chalcopyrite CdSnP2 (I-42d), (001) surface | the study of adsorption in HSE06+D4 (starting from r2SCAN+rVV10's structures) | adsorption energy E_ads of CO calculated using HSE06 with the D4 dispersion correction: -0.31 eV
orthorhombic PmIrSi₂(111) slab (#63) | r2SCAN meta-GGA | work function Φ: 4.18 eV
hexagonal Rb₄OBr₂ (#189) | r2SCAN+rVV10 | formation enthalpy: -1.61 eV atom⁻¹
MnFeO(BO3) (Pnma), (12-1) surface | r2SCAN+U | specific surface energy: 1.03 J m-2
rhombohedral LiCa₃SbO₆ (#167) | r2SCAN meta-GGA | formation enthalpy: -2.66 eV atom⁻¹
Li32Ta31NbO64 (P-6m2) | r2SCAN meta-GGA | formation enthalpy: -2.59 eV atom⁻¹
Mg4Te3S (Pmm2), interstitial Li | r2SCAN+rVV10 (remark: may include the filling of a band) | binding energy of a single interstitial Li atom: -0.46 eV | voltage on addition of one Li atom: -0.46 V
monoclinic Cu₂HgGeTeS₃ (#8) | r2SCAN meta-GGA | formation enthalpy: -0.29 eV atom⁻¹
monoclinic Ti₄N₃(101) slab (#12) | r2SCAN meta-GGA | work function Φ: 3.28 eV
InWO4 (Cmmm) | HSE06 hybrid DFT | V/N: 12.0 Å^3/atom
hexagonal NaBC (#194) | HSE06 hybrid DFT | bulk modulus K at the HSE06 level: 145 GPa | modulus of rigidity from HSE06: 118 GPa | modulus of elasticity (HSE06): 277 GPa
orthorhombic calcium thioaluminate (#70) | an estimate of Ce³⁺'s light (r2SCAN+U ΔSCF and a learned potential's force constants, scaled to measurement) | estimated photon energy of 5d → 4f emission from trivalent cerium: 2.91 eV